{"formula": "gaseous SnHMe", "case": "name: hydrido(methyl)tin", "xc": "B2GP-PLYP-D3(BJ)//ωB97X-D3(BJ)", "remark": "not checked against measurements", "vertical ionization energy [eV]": 8.40, "adiabatic ionization energy (the cation is rearranged) [eV]": 7.09, "vertical electron affinity [eV]": 0.82, "adiabatic electron affinity [eV]": 0.89, "anion vertical detachment energy [eV]": 0.90}
{"formula": "subsurface interstitial N under the Si-terminated hexagonal MoSi2(10-11) surface", "case": "N areal density 1.4 nm⁻², energetically preferred site between 2.15 and 4.3 Å deep", "xc": "BEEF-vdW on rescaled rev-vdW-DF2 geometries", "remark": "the same calculation in rev-vdW-DF2 missed its lab check on pure metals", "absorption energy (N taken from gaseous NH3 minus 3/2 H2, negative if exothermic) [eV]": 3.05, "energy relative to N on the surface [eV]": 2.60}
{"formula": "ZrSi2", "sg": "Cmcm", "case": "Pt on Si's site, the 4c Si site whose nearest neighbor is Si at 2.60 Å", "xc": "PBEsol + defect scattering theory", "remark": "not checked against measurements; may not be converged with the cell's size", "residual resistivity in the dilute limit (averaged over directions) [μΩ cm per at.%]": 37.3}
{"formula": "a-SiO2 with 4.1 surface OH sites per nm²", "case": "band of the N-C stretch of CH2 bonded to C and N (mixed with the N-C stretch of CH3 bonded to N; skeletal bend at Hf bonded to three N and O; one mode per cell) at the reacting site before the step O-H* + O-Hf(NEtMe)3* → (O)2Hf(NEtMe)2* + HNEtMe (earlier: Hf(NEtMe)4 binds at O-H and loses NEtMe as HNEtMe), computational cell 1.5 nm² in area", "xc": "r2SCAN+rVV10", "remark": "one small patch, and a learned potential made the glass", "mean length of the stretching bonds [Å]": 1.459, "Cartesian force constant between the bond's two atoms (along the bond) [eV/Å²]": 18.5, "share of the named motion in the band [%]": 18}
{"formula": "gas-phase dissociative ionization e⁻ + AlMe2(OMe) → AlMe2 + OCH3⁺ (rearranged) + 2 e⁻", "xc": "r2SCAN-D4//ωB97X-D3(BJ)", "remark": "not checked against measurements", "thermochemical threshold energy at 0 K [eV]": 12.16}
{"formula": "gas-phase ligand-exchange reaction MoO2Br2 + Al(CH3)3 → MoO2(CH3)Br + Al(CH3)2Br", "xc": "PBE0-D3(BJ)//ωB97X-D3(BJ)", "remark": "not checked against measurements", "reaction enthalpy at 298 K [kJ/mol]": -45.2}
{"formula": "amorphous In-Ga-Zn oxide (In:Ga:Zn = 5:1:6)", "case": "In atom (bonded to 6 O; 3.99 Å from the defect) at an O vacancy (charge +2; the missing O was bonded to 3 In and 1 Zn; nearest metals In at 2.4 Å, In at 2.5 Å, Zn at 2.7 Å, In at 2.9 Å and Zn at 3.1 Å)", "xc": "LAK on r2SCAN geometries", "remark": "such values missed their lab check, which had only other elements; a learned potential made the glass; the sign means little, as η is near 1", "quadrupole coupling C_Q of ¹¹⁵In [MHz]": -159}
{"formula": "the gas-phase reaction RuOF → RuO + F", "xc": "rev-vdW-DF2//PBE0-D3(BJ)", "remark": "not checked against measurements; a ground state's spin is unsure; spin-orbit coupling is treated only roughly", "reaction enthalpy at 298 K [kJ/mol]": 513.3}